DFT results

Crystal & Symmetry & System & Method & Remark & Surface energy [J/m²] & experiment \\
\hline
Zr$_2$NbC$_2$N(10-10) surface & P-3m1, #164 & film thickness 5.6 Å & r2SCAN+SOC & doubtful: it includes the strain energy of another functional's geometry & 3.47 & - \\
CaBGeP(100) surface & P4/nmm, #129 & film thickness 4.0 Å & LDA & doubtful: it includes the strain energy of another functional's geometry & 0.81 & - \\
SnSSe & Imma & (110) surface, 8.0 Å film & PET-MAD-S 1.6 (machine-learned potential) & - & 0.35 & - \\
AlGa$_2$P$_3$(100) surface & Cmc2$_1$, #36 & film thickness 11.6 Å & rSCAN & doubtful: it includes the strain energy of another functional's geometry & 0.78 & - \\
BaTl2 & P63/mmc & (10-10) surface, 9.1 Å film & PW91 & doubtful: it includes the strain energy of another functional's geometry & 0.65 & - \\
α-cristobalite SiO2 & P43212 & (001) surface, 7.1 Å film & LDA & doubtful: it includes the strain energy of another functional's geometry & 2.14 & SiO2 (phase not stated): mean surface energy = 0.287 J/m² (surface free energy in vacuo) \\
SrSbBr & Fdd2 & (100) surface, 6.2 Å film & PBE & doubtful: it includes the strain energy of another functional's geometry & -0.35 & - \\
D022-TiGa$_3$(100) surface & - & film thickness 7.6 Å & SCAN & doubtful: it includes the strain energy of another functional's geometry & 1.74 & - \\
La$_2$AgCuSi$_2$(11-20) surface & P-6m2, #187 & film thickness 8.5 Å & RPBE & doubtful: it includes the strain energy of another functional's geometry & 1.13 & - \\
L12 Fe$_3$Pd(111) surface & - & film thickness 6.5 Å & PET-OMat-S (machine-learned potential) & - & 1.85 & - \\
wurtzite ZnSe(10-10) surface & P6$_3$mc, #186 & film thickness 3.4 Å & SevenNet-0 (machine-learned potential) & - & 0.23 & ZnSe (F-43m): surface energy = 0.6 J/m² ((110) face, fracture energy, fracture experiments) \\
Sn$_2$Ge$_4$Se$_3$Te$_3$(010) surface & Cm, #8 & film thickness 18.8 Å & rev-vdW-DF2 & doubtful: it includes the strain energy of another functional's geometry & 0.42 & - \\